DFT results

[GW (G0W0@r²SCAN)] Sr6HfO8 [Fm-3m, No. 225]: calculated smallest direct gap = 5.322 eV
[rev-vdW-DF2] Rb2AuCuTe2 [C2/m, No. 12]: V/N = 38.5 Å³/atom
[PBEsol] Pt2AuCu [P4/mmm, No. 123] (remark: without LO-TO splitting): highest Γ-point phonon frequency = 235 cm⁻¹
[HSE06] Ag2InBO4 [I-4, No. 82]: calculated bandgap = 1.42 eV
[PBEsol] HgCu4 [I4/m, No. 87], uniaxial ε_[110] = +2%, ε⊥ = 0 (remark: without LO-TO splitting): highest Γ-point phonon frequency = 194 cm⁻¹
[PET-OMAD-S (machine-learned potential)] MoWTi2Si2Ge6 [C2, No. 5]: GH = 100.2 GPa, VRH Young's modulus = 246.5 GPa, maximum phonon frequency at Γ (simulation cell) = 352.3 cm⁻¹, formation energy referenced to the C2 phases of WTiSiGe3 and MoTiSiGe3 = -0.454 meV per atom, ν_VRH = 0.230, longitudinal wave velocity of the polycrystalline aggregate = 5.921 km s⁻¹
[PBEsol+DMFT] NbAs [I41md, No. 109], shear strain of +5.4% between the [100] and [001] directions: maximum long-time d-shell magnetic moment in the paramagnetic phase = 0.046 μB, largest instantaneous d-shell moment m_inst = 1.732 μB, effective mass enhancement = 1.091
[HISS] VPd2Pt [P4/mmm, No. 123], -2.4% (100) biaxial strain: calculated bandgap = 0.00 eV
[GAM] Sc2AlN3 [I4/mmm, No. 139], under 3 GPa: calculated bandgap = 0.26 eV
[r2SCAN] Ba2HfZrN4 [I-4, No. 82]: total (electronic + ionic) dielectric constant = 16.2
[PBEsol] W2NbRu2Cu [P4mm, No. 99]: DOS within ~0.2 eV of EF = 0.967 states/eV per atom, ħω_p (directional average) = 6.395 eV, Drude plasma frequency for light polarized in the basal plane = 7.106 eV, direction-averaged ρλ = 6.334 10⁻¹⁶ Ω m², basal-plane ρλ = 4.957 10⁻¹⁶ Ω m²
[HSE06] Sn2GeSi9 [P3m1], -1.2% uniaxial strain along [0001]: total energy per atom referenced to zero strain = 1.892 meV per atom, stress along the uniaxial loading direction (positive for tension) = -2.259 GPa
[PET-OMat-S (machine-learned potential)] ordered Sn0.125Ge0.25Si0.625 [Pmm2, No. 25]: V/N = 22.9 Å³/atom
[PBEsol] NaI2 [C2/m, No. 12]: minimum optical phonon frequency ω_min at the Γ point (imaginary modes negative) = 24.22 cm⁻¹, direction-averaged optical dielectric constant = 5.161, long-wavelength index of refraction (isotropic average) = 2.272
[r2SCAN] Ti2CuSn [P4/mmm, No. 123]: minimum optical phonon frequency ω_min at the Γ point (imaginary modes negative) = 127.4 cm⁻¹
[HISS+SOC] InCu3 [P-6m2, No. 187]: average Fermi velocity = 11.78 10⁵ m/s
[HISS] Cd2AsI [I-42d]: calculated bandgap = 1.83 eV
[PBEsol] Ga3Al2N4As [R3m, No. 160] (remark: without LO-TO splitting): highest Γ-point phonon frequency = 786 cm⁻¹
[LDA] InGaS3 [Cmc21], -3% uniaxial strain along [100]: V/N = 21.2 Å³/atom
[HSE06] SrCO3 [R3m, No. 160], uniaxial ε_[1-100] = +2%, ε⊥ = 0: calculated smallest direct gap = 6.441 eV, total energy per atom referenced to zero strain = 2.188 meV per atom, stress along the uniaxial loading direction (positive for tension) = 2.575 GPa
[r2SCAN] NaAg3HfS4 [P-43m], +3.38% shear strain between [001] and [110]: total energy per atom referenced to zero strain = 0.800 meV per atom, τ = 0.301 GPa
[LDA] BaOsO3 [Pm-3m] (remark: without LO-TO splitting): highest Γ-point phonon frequency = 611 cm⁻¹
[optB86b-vdW] AuCd2GaO4 [I-42m, No. 121] (remark: doubtful: it includes the strain energy of another functional's geometry): E_f = -1.07 eV atom⁻¹
[r2SCAN] HfSnTe4 [C2/m, No. 12] (remark: doubtful): DOS within ~0.2 eV of EF = 0.374 states/eV per atom